Computed values

Within rev-vdW-DF2 on r²SCAN+rVV10 geometries, single ruthenium atom on free-standing graphene with a C monovacancy under a 2% biaxial tensile strain (remark: the same calculation in r2SCAN+rVV10 missed its lab check) is found to have an adsorption energy at the most stable site, relative to the isolated atom (positive = bound) of 9.55 eV, a ΔETS for atom permeation, referenced to the gas-phase atom of -6.21 eV, a most favourable site energy, adatom on the perfect sheet taken as zero of -7.48 eV and an ETS for penetration vs. adatom on the pristine sheet of -4.15 eV.
Within LAK, θ-CuAl2 (I4/mcm) (remark: not checked against measurements) is found to have a G/A (ballistic) across (001) of 1.08 ×10¹⁵ S/m², a G/A (ballistic) across (100) of 0.915 ×10¹⁵ S/m², a G/A (ballistic) across (110) of 0.880 ×10¹⁵ S/m², a G/A (ballistic) across (101) of 0.958 ×10¹⁵ S/m², a G/A (ballistic) across (111) of 0.951 ×10¹⁵ S/m² and an orientation-averaged ballistic conductance per unit area of 0.941 ×10¹⁵ S/m².
Within r²SCAN + T-matrix and Boltzmann transport, a Be dopant on a C site (Be_C) in 4H-silicon carbide (polytype 4H, site C(k), defect charge +4, Be relaxed off-site (akin to interstitial + adjacent vacancy), scattering by free carriers excluded, direction-averaged) (remark: this method missed its lab check on dopants that give free carriers; the defect's scattering is probably a little low) is found to have a 300 K lattice thermal conductivity at a defect density of 1E17 cm-3 of 427 W/m-K, a lattice thermal conductivity κL (300 K, 1e18 defects/cm³) of 415 W/m-K, a phononic thermal conductivity at 300 K with 1 × 10¹⁹ defects per cubic centimetre of 341 W/m-K and a lattice thermal conductivity (LTC) with 1 × 10^20 defects/cm^3 at T = 300 K of 190 W/m-K.
Within harmonic transition-state theory on optB88-vdW//rev-vdW-DF2, the reaction Ru(Me-amd)2* → Ru(CH3NC(CH3)NCH2)(Me-amd)* + H* on Ru(10-11) (Me-amd: N,N'-dimethylacetamidinate) (remark: the same calculation in rev-vdW-DF2 missed its lab check on barriers) is found to have a lg(k_fwd/s⁻¹) at 200 °C of 6.5, a lg(k_fwd/s⁻¹) at 300 °C of 7.6, a lg(k_fwd/s⁻¹) at 400 °C of 8.5 and a log10 of the reverse rate constant in s⁻¹ at 300 °C, per site at unit coverages of 4.3.
Within PBE0-D3(BJ)/SMD//B3LYP-D4, the cleavage of the Si-N bond in Si(NHSiH₃)F₂-NHSiH₃ (a Si3N4 model cluster) by aqueous F⁻ (plus 3 explicit H2O, etchant conc. 1 M, proceeding associatively) (remark: this method missed its lab check; ωB97M-V's Si-N barriers are far below those from measured etch rates) is found to have a Δ‡G at 25 °C (greatest increase from the reactants or any preceding local minimum, counting those off the path) of 61.9 kJ mol⁻¹ and a decadic logarithm of the Eyring–Polanyi rate per bond in s⁻¹ at 25 °C with etchant at 1 mol dm⁻³ of 1.9.
Within optB88-vdW//rev-vdW-DF2, Ir(CH₂CHCH₂)₃ adsorbed on the mixed aluminum/iridium-terminated (110) face of IrAl already covered with 2.8 CH₂CHCH₂ species per square nanometer (A = 1.79 nm²) (remark: the same calculation in rev-vdW-DF2 missed its lab check on clean surfaces) is found to have an adsorption energy E_ads (negative = bound) of -0.84 eV.
An In atom (bonded to 6 O; 3.57 Å from the defect) at interstitial H (charge -1; as H on metal; nearest metals Zn at 1.6 Å, In at 2.0 Å, In at 3.3 Å, Ga at 3.4 Å and In at 3.6 Å) in a-InGaZnO (In:Ga:Zn = 2:2:1) was studied in LAK on r²SCAN geometries (remark: such values missed their lab check, which had only other elements; a learned potential made the glass; usually not the lowest form at this charge; includes a lasting rearrangement of the glass), where its indium-115 quadrupolar coupling C_Q equals 153 MHz.
Within rev-vdW-DF2//r²SCAN+rVV10, the reaction O-GaMe2* + O → O-GaMe(CH2)* + OH (hydrogen abstraction by a radical; following O-H* + GaMe3 → O-GaMe2* + CH4; the grafted Ga is bonded to one O and one OH of the surface) on (101)-oriented alpha-cristobalite SiO₂ with a silanol number of 4.9 OH/nm2 (all single silanols) (simulation cell of area 1.63 nm²) (remark: not checked against measurements) is found to have an energy barrier relative to the adsorbed reactants of 0.13 eV, a relative energy of the TS (separated reactants = 0) of -0.41 eV, a ΔE‡_rev (adsorbed products → TS) of 0.09 eV and an overall Ea (max. rise from any state to a later state, incl. desorption) of 0.42 eV.
The reaction Si-Si + HF → Si-F + H-Si of one molecule with one Si-Si bond in hydrogenated amorphous silicon, with 10% H (modelled as H12Si108) (at one 2.37 Å bond picked as typical, with the attacked Si bonded to 4 Si, and the leaving Si to 4 Si at angles of 90°, 96° and 116° to the bond) was studied in transition-state theory on r²SCAN+rVV10 (remark: not checked against measurements; a learned potential made the glass; some cells of the glass have a lower form; the highest of 2 saddles; no tunnelling or back reaction), where its log10 of the number of reactions per bond per second at 400 °C when equilibrated with the gas at 1 bar equals -2.9 and its log10 of the number of reactions per bond per second at 900 °C when equilibrated with the gas at 1 bar equals 1.1.
MoCl5 adsorbed on a full inhibitor layer of 1-octanethiol (bound by OctSH → C8H17S* + ½ H2; 5.9 per nm²) on pristine Mo(110) (supercell area of 1.54 nm²) was studied in transition-state theory on r²SCAN+rVV10 (remark: not checked against measurements; the adsorbed precursor is ionized, so this holds only at about one per cell; with estimated vibrations), where its Arrhenius E_des for intact molecular desorption at 400 °C equals 1.13 eV, its log10 of the frequency factor for molecular desorption in s⁻¹ at 400 °C equals 16.8, its base-10 logarithm of the rate constant for desorption of the intact molecule in s⁻¹ at 250 °C equals 5.9, its base-10 logarithm of the rate constant for desorption of the intact molecule in s⁻¹ at 400 °C equals 8.4 and its base-10 logarithm of the rate constant for desorption of the intact molecule in s⁻¹ at 550 °C equals 9.9.
polar orthorhombic (Pca21) HfO2 with Gd on 3.12% of the cation sites and Nb on 3.12% of the cation sites (stress-free, one quasi-random Hf30GdNbO64 cell, uniform polarization reversal with the polar and spacer layers swapping roles) was studied in DFT (r2SCAN) (remark: not checked against measurements), where its energy of the switched state relative to the initial state, with the dopant sites unchanged equals 0.6 meV per formula unit and its Ps = ΔP/2 along the c axis equals 51.8 μC/cm².
NbCl₅ on Ir(111) with one fcc-hollow O per four surface Ir atoms in a (2×2) arrangement (coverage 0.98 per nm², reacted: split into NbCl4 (on Ir and O) and Cl (on Ir), 1 Nb-Cl bond opened) was studied in rev-vdW-DF2 (remark: not checked against measurements; other products may be lower), where its adsorption energy with surface reaction, referenced to the gas-phase molecule (exothermic negative) equals -2.98 eV.
*SiBrCl₃ → *SiBrCl₂ + *Cl on NbSi₂(101̄2) (Si-terminated) was studied in RPBE//rev-vdW-DF2 (remark: the reactant is unbound in this method, so this means little), where its intrinsic activation energy of the surface step, from the adsorbed reactant equals 0.73 eV.
a threefold-coordinated Si atom with one dangling bond and three Si neighbours, near the interface between Si₂N₂O and Si(001) (1.0 Å into the Si from interface 2, total charge 0, reaction: Si• + H2 → Si-H + H) was studied in RPBE + transition-state theory with a kT/h prefactor (remark: one path at one site in one model; the released atom ends up bonded, not free; an end point may not be fully relaxed; the path dips below its end; the same calculation in HSE06 missed its lab check), where its log10 of the ZPE-corrected reverse rate constant in s⁻¹ at 125 °C equals 2.9 and its log10 of the ZPE-corrected reverse rate constant in s⁻¹ at 400 °C equals 7.2.
gaseous PhCF3 (name: trifluoromethylbenzene) was studied in binary-encounter-Bethe (BEB) theory on Hartree-Fock orbitals with an ωB97M-V threshold (remark: not checked against measurements), where its electron kinetic energy at the ionisation cross-section peak (E_peak) equals 90 eV.
A H interstitial (Hᵢ) in trigonal ditungsten carbide (P3̄1m) (lowest-energy site, H coordinated by 6 W and 2 C) was studied in DFT (r2SCAN), where its nearest H–W separation equals 2.12 Å, its nearest H–C separation equals 2.42 Å and its shortest distance from H to any W site of the undistorted host lattice equals 2.11 Å.
Within HISS, Pd on Hf's site in monoclinic HfO2 (P21/c) (net spin 0 μB at charge 0 and 1 μB at charge -1) (remark: such barriers missed their lab check, and real ones can be far lower) is found to have a Marcus barrier height for electron trapping at the defect with charge 0 of 1.22 eV.
Within transition-state theory on RPBE with r²SCAN+rVV10's prefactor, a single Cu adatom at a B step (with a triangular microfacet), with Ge in every second site of its edge, of Cu(111) (remark: the same calculation in r2SCAN+rVV10 missed its lab check on barriers; the added element's arrangement is assumed) is found to have a jump rate per path over the step edge to the lower terrace at 25 °C of 1.4e+07 s⁻¹, a jump rate per path over the step edge to the lower terrace at 100 °C of 1.5e+08 s⁻¹, a jump rate per path over the step edge to the lower terrace at 250 °C of 2.4e+09 s⁻¹ and a jump rate per path over the step edge to the lower terrace at 400 °C of 1.1e+10 s⁻¹.
Within PBEsol ΔSCF on r²SCAN geometries, a pair made of a N dopant on an O site and a N dopant on an O site (N_O–N_O) in zircon-type hafnium silicate (charge 0, atom: Hf with 2 N at 2.06 to 2.23 Å and 6 O at 2.08 to 2.40 Å, 2.1 Å from the defect) (remark: such values missed their lab check, which had only other elements; the frozen core may make Hf's shifts 10 to 20% too large) is found to have a Hf 4f core-electron binding energy shift (ΔCEBE) relative to the pristine lattice of -0.91 eV.
Within PBE0-D3(BJ)//ωB97X-D3(BJ), the electron-induced loss of a singly charged fluorine cation from gas-phase RuF₂(CO) leaving neutral RuF(CO) and 2 free electrons (remark: not checked against measurements) is found to have a thermodynamic energy threshold E_thr at 0 K of 21.61 eV.
N on O's site next to O on N's site in Si2N2O (Cmc21) (charge 0, atom: O with 3 Si at 1.73 to 1.91 Å, part of the defect) was studied in r²SCAN ΔSCF (remark: such values missed their lab check), where its O 1s core-electron binding energy shift (ΔCEBE) relative to the pristine lattice equals 1.80 eV, its initial-state O 1s binding-energy shift with respect to the pristine crystal equals 2.04 eV and its ΔEB(O 1s) due to final-state effects (vs. the pristine host) equals -0.24 eV.
Within DFT-PBEsol, the band of the symmetric Si-H stretch of SiH3 bonded to Ge (one mode per cell) at the reacting site after the step SiH3Cl(g) → SiH3* + Cl* (at the two atoms of one dimer (bare Ge and bare Ge)) on Si(001)-(2×1):H surface (termination intact outside the sites involved) (simulation cell of 2.4 nm²) (remark: the product may have lower forms) is found to have an avg. bond length (stretching bonds) of 1.498 Å.
Within r²SCAN+rVV10//rev-vdW-DF2, γ-TiAl(110) (Al-terminated) with an atomic O adlayer (A = 1.37 nm²) (remark: not checked against measurements; the surface itself rearranges; may be far too high, as forms that rebuild the surface were set aside; the slab's lower magnetic state isn't used) is found to have an E_form per adsorbate (mean, 19.0 nm⁻², O₂(g) reference) of -4.85 eV.
An O atom (bonded to 1 Ga and 2 Zn; 3.83 Å from the defect) at an O vacancy holding two H (charge +2; as one H on metal and a hydroxyl; the missing O was bonded to 3 Ga; nearest metals Ga at 1.6 Å, Ga at 2.1 Å, Ga at 2.7 Å, Ga at 2.9 Å and In at 3.4 Å) in a-InGaZnO₄ obtained at a quenching rate of 3 K ps⁻¹ was studied in LAK on r²SCAN geometries (remark: such values missed their lab check; a learned potential made the glass; includes a lasting rearrangement of the glass; the sign means little, as η is near 1), where its C_Q(¹⁷O) equals -4.13 MHz.
Within transition-state theory on r²SCAN+rVV10, MoO2Cl2 adsorbed on a full inhibitor layer of butyltrihydroxysilane (bound by Si(nBu)(OH)3 → SiC4H11O3* + ½ H2; 5.6 per nm²), less one molecule per cell, on bare TiN(100) (1.78 nm² cell) (remark: not checked against measurements; it binds more strongly between the inhibitors; with estimated vibrations) is found to have an Arrhenius E_des for intact molecular desorption at 400 °C of 1.11 eV, a log10 of the frequency factor for molecular desorption in s⁻¹ at 400 °C of 19.1, a base-10 logarithm of the rate constant for desorption of the intact molecule in s⁻¹ at 250 °C of 8.4, a base-10 logarithm of the rate constant for desorption of the intact molecule in s⁻¹ at 400 °C of 10.8 and a base-10 logarithm of the rate constant for desorption of the intact molecule in s⁻¹ at 550 °C of 12.3.
ZrO₂, tetragonal, S.G. P42/nmc, cation sites 9.38% Al and 9.38% V (fully relaxed, single Zr₂₆Al₃V₃O₆₄ SQS) was studied in HSE06 on r²SCAN+rVV10 geometries (remark: the same calculation in r2SCAN+rVV10 missed its lab check; the polar phase is strongly distorted; the tetragonal cell is distorted, and is tetragonal only on average), where its energy difference from the polar Pca2_1 phase, E − E(Pca2_1) equals -49.4 meV per formula unit.
A F dopant on an O site (F_O) in zincite (zinc oxide) (defect charge +1, point group C3v) was studied in PBEsol at r²SCAN's lattice, where its mean separation of the defect's fluorine atom from 4 neighbouring zinc atoms equals 2.172 Å.
Within B2GP-PLYP-D3(BJ)//ωB97X-D3(BJ), the gas-phase dissociative electron attachment e⁻ + TeH(NCO) → TeH⁻ + NCO (remark: not checked against measurements) is found to have a thermodynamic energy threshold E_thr at 0 K of 0.56 eV.
Interstitial H in wurtzite BeO (P63mc) (charge +1, no free-carrier scattering, 1e20 defects/cm³, averaged over directions) was studied in HSE06 (partly with r²SCAN force constants) + T-matrix and Boltzmann transport (remark: the same calculation in r2SCAN missed its lab check on dopants that give free carriers; the defect's scattering is probably a little low; rough, as an atom is too loosely held to be harmonic), where its 200 K lattice thermal conductivity equals 247 W/m-K, its 400 K lattice thermal conductivity equals 143 W/m-K and its 600 K lattice thermal conductivity equals 102 W/m-K.
one palladium atom on an unsupported 1T-ZrS₂ monolayer with two sulfur vacancies, one on each side, at the closest possible distance (at the first-order saddle point of the penetration path) was studied in r²SCAN+rVV10, where its magnitude of z relative to the sheet midplane equals 0.23 Å, its QB(Pd) equals -0.73 e, its closest Pd–Zr distance equals 2.52 Å and its sheet deformation energy equals 0.37 eV.
An O atom (bonded to 2 In and 2 Ga; 3.00 Å from the defect) at an O vacancy (charge +2; the missing O was bonded to 2 In and 1 Ga; nearest metals In at 2.1 Å, Ga at 2.4 Å, In at 2.8 Å, In at 3.1 Å and In at 3.5 Å) in amorphous In-Ga-O with In:Ga = 3:1 was studied in DFT (r2SCAN) (remark: not checked against measurements; a learned potential made the glass; includes a lasting rearrangement of the glass; without the cell's charged background, about 0.2 eV higher per unit of positive charge; with the core hole its sign may differ), where its initial-state O 1s core-level binding energy shift relative to the O average in the defect-free film equals 0.38 eV and its ΔEB(O 1s, initial state) with respect to the same site in the defect-free cell equals 0.33 eV.
Within DFT (r2SCAN), an O atom (neighbours Ga at 1.90 Å (which has 4 O), Ga at 1.90 Å (4 O), Ga at 1.92 Å (3 O); 2.55 Å from the defect) at an O vacancy (charge +1; the missing O was bonded to 1 In, 1 Ga and 1 Zn; nearest metals Ga at 1.9 Å, Zn at 2.3 Å, In at 2.5 Å, Ga at 3.2 Å and Zn at 3.2 Å) in a-InGaZnO (In:Ga:Zn = 1:2:1) (remark: not checked against measurements; a learned potential made the glass; this form is never the stable one in HSE06) is found to have an isotropic component of the ¹⁷O hyperfine tensor of -103 MHz, a principal value of A(¹⁷O) with the smallest magnitude of -93.0 MHz, an intermediate-magnitude ¹⁷O A-tensor principal component of -93.0 MHz and a largest-magnitude principal component of the oxygen-17 hyperfine interaction of -122 MHz.